Computed values

DFT (r2SCAN) run on Sc₂MoN in P2₁/m, #11 finished: volume = 16 Å³/atom
vdW-DF3-opt2 run on BiB₄N₄ in R3̄m, #166 finished: density = 4.07 g/cm³, states at Fermi level = 0.053 per eV per atom
DFT (PBEsol) run on Ba₂V₅As₅ in I4/m, #87 finished: shear modulus = 31 GPa, Young's modulus = 80 GPa
a fit to the RPA's screening (on r²SCAN's bands) run on KCN in Cc, #9 finished: inverse range of the screening = 1.33 Å⁻¹
DFT (r2SCAN) run on MgTi₄Fe₂ in I4/mmm, #139, (101) surface plane finished: surface energy = 1.7 J/m2
DFT (PBEsol) run on B20 MnSi finished: density = 6.17 g/cm³, states at Fermi level = 0.69 per eV per atom; vs measured: density 5.9 g/cm³ (cubic)
DFT (r2SCAN) run on Th₂ScCPO₂ in R3m, #160 finished: energy of formation = -2.3 eV/atom
DFT (r2SCAN) run on Ga2IrO5 in P-1 finished: volume = 11 Å³/atom
r²SCAN+rVV10 run on Ti₂V₃P₅ in P6̄m2, #187 finished: net moment = 0.0 μB/atom
DFT (r2SCAN) run on CrRhGe in P6̄2m, #189 finished: energy of formation = -0.4 eV/atom
DFT (r2SCAN) run on Ca₈Ti₇SiO₂₄ in P1̄, #2, (010) surface plane finished: surface energy = 1.2 J/m2
DFT (r2SCAN) run on VRu3Si2 in P4/nmm, (113) surface finished: work function = 4.7 eV